Calculated properties

## hydroxylated monoclinic HfO2 (-111) facet with 2.3 terminal OH and 2.3 μ-OH groups per nm², surface Hf atom (bonded to 6 O, and to N of the adsorbate; 1.5 Å below the adsorbate-free surface's top heavy atom; one of 2 alike) beside intact adsorbed Al(NMe2)3, θ = 0.76 nm⁻²
r2SCAN ΔSCF on r2SCAN+rVV10 geometries results
remark: its lab check passed, but had no case like this; less sure, as electrons probably drifted into a level that the hole pulls down; less sure for a transition metal in a compound
Hf 4f7/2 chemical shift referenced to the substrate's own Hf 4f7/2 line: 0.02 eV
final-state (screening) contribution to the Hf 4f7/2 binding energy shift from the substrate line: 0.03 eV